Within r2SCAN+rVV10//rev-vdW-DF2, the reaction Ru(EtCp)(dmpd)* → Ru(EtCp)* + dmpd* on Ru(0001) precovered with 3.8 NH per nm² (1.59 nm² cell, dmpd: 2,4-dimethylpentadienyl) (remark: the same calculation in rev-vdW-DF2 missed its lab check on clean surfaces' barriers; the barrier may be too high, as the path starts above the reactants' lowest state; the path may rise further; only an estimate, as no saddle converged) is found to have an activation barrier from the adsorbed reactant of 1.58 eV and an energy of the transition state relative to the gas-phase reactant of 0.35 eV.
Within r2SCAN+rVV10//rev-vdW-DF2, CH₃CH₂CHCH₂* → CH₃CHCHCH₂* + H* on Ir(100) (remark: the same calculation in rev-vdW-DF2 missed its lab check) is found to have an activation barrier from the adsorbed reactant of 0.25 eV and an energy of the transition state relative to the gas-phase reactant of -1.82 eV.
decomposition of adsorbed RhCl(CO)₂ to adsorbed RhCl(CO) and adsorbed CO on the Rh(100) surface was studied in RPBE//rev-vdW-DF2 (remark: it probably has a faster way to split), where its activation barrier from the adsorbed reactant equals 0.04 eV and its energy of the transition state relative to the gas-phase reactant equals -2.40 eV.
Within RPBE//rev-vdW-DF2, CH₂NC(CH₃)NCH(a) → CHNC(CH₃)NCH(a) + H(a) on RuAl(110)-Al/Ru is found to have an activation barrier from the adsorbed reactant of 0.24 eV.
Within r2SCAN+rVV10//rev-vdW-DF2, the reaction Cu(CH₃C(CH₂)CH₃)* → Cu* + CH₃C(CH₂)CH₃* on Al/Cu-terminated η2-CuAl(001) (axes b < c < a) (remark: the same calculation in rev-vdW-DF2 missed its lab check) is found to have an activation barrier from the adsorbed reactant of 1.15 eV.
hydrogen loss from adsorbed CH₂OH (CH₂OH* → CHOH* + H*) on the Si/Ti-terminated C54-TiSi₂(131) slab with bulk axes a < b < c was studied in r2SCAN+rVV10//rev-vdW-DF2 (remark: the same calculation in rev-vdW-DF2 missed its lab check), where its activation barrier from the adsorbed reactant equals 0.97 eV.
the reaction cyclo[C(CHCH3)CHCHCHCH]* → cyclo[C(CCH3)CHCHCHCH]* + H* on Co/Si-terminated CoSi2(110) was studied in rev-vdW-DF2 (remark: this method missed its lab check), where its activation barrier from the adsorbed reactant equals 1.08 eV and its energy of the transition state relative to the gas-phase reactant equals -1.14 eV.
the reaction Hf(cyclo[CCHCHCHCH])(NH)Cl* → Hf(NH)Cl* + cyclo[CCHCHCHCH]* on Hf/N-terminated HfN(100) was studied in optB88-vdW//rev-vdW-DF2 (remark: the same calculation in rev-vdW-DF2 missed its lab check; the saddle has no imaginary mode on a rigid slab; a much lower path may exist; DFT didn't follow the whole path), where its activation barrier from the adsorbed reactant equals 2.27 eV.
Within rev-vdW-DF2, the elementary step CH₃CH₂I* → CH₃CHI* + H* on O-covered Mo(110) with 10.7 preadsorbed O atoms per nm² (1.12 nm² cell) (remark: this method missed its lab check on clean surfaces' barriers; the layer has a lower arrangement that the search missed; the layer rearranges into a higher form than its reference, and a lower one may exist; further bonds break past the saddle) is found to have an activation barrier from the adsorbed reactant of 1.17 eV.
Within RPBE//rev-vdW-DF2, the reaction AlCpCl2* → AlCl2* + (Cp)* on Al/Cu-terminated θ-CuAl2(101) is found to have an activation barrier from the adsorbed reactant of 0.55 eV and an energy of the transition state relative to the gas-phase reactant of 0.12 eV.
Within RPBE//rev-vdW-DF2, the reaction Ni(iPr-dad)* → Ni* + iPr-dad* on Ni/Si-terminated NiSi(111) (iPr-dad: 1,4-diisopropyl-1,4-diazabutadiene) (remark: the saddle has no imaginary mode on a rigid slab) is found to have an activation barrier from the adsorbed reactant of 1.01 eV.
Within r2SCAN+rVV10//rev-vdW-DF2, the reaction CHNH* → CNH* + H* on Al-terminated D023-ZrAl3(110) (remark: the same calculation in rev-vdW-DF2 missed its lab check; a much lower path may exist) is found to have an activation barrier from the adsorbed reactant of 1.50 eV.
Ni(CH₂CHCH₂)* → Ni(CH₂CHCH)* + H* on the Al-terminated NiAl(100) surface was studied in r2SCAN+rVV10//rev-vdW-DF2 (remark: the same calculation in rev-vdW-DF2 missed its lab check), where its activation barrier from the adsorbed reactant equals 0.91 eV.
the reaction Co(acac)2* → Co(acac)* + acac* on Co/Si-terminated CoSi(100) precovered with 14.1 Si per nm² (1.56 nm² cell, acac: acetylacetonate) was studied in optB88-vdW//rev-vdW-DF2 (remark: the same calculation in rev-vdW-DF2 missed its lab check on clean surfaces' barriers; the surface itself rearranges; an adsorbed state may be short-lived; DFT didn't follow the whole path), where its activation barrier from the adsorbed reactant equals 0.75 eV.
the reaction Ni(acac)2* → Ni(acac)* + acac* on Al-terminated Ni2Al3(10-11) (acac: acetylacetonate) was studied in RPBE//rev-vdW-DF2, where its activation barrier from the adsorbed reactant equals 0.11 eV and its energy of the transition state relative to the gas-phase reactant equals -2.94 eV.